At the HSE06 hybrid DFT level, interstitial H in amorphous In-Al-Zn-O with an In:Al:Zn atomic ratio of 3:1:2 (sample #1 (154 atoms), Fermi level at the CBM, relative to ½H2) (remark: a learned potential made the glass; not checked against measurements) shows a site-minimum formation energy, charge +1 of -1.07 eV and a formation energy at the most stable site in charge state -1 (hydride only at charge -1) of 0.70 eV.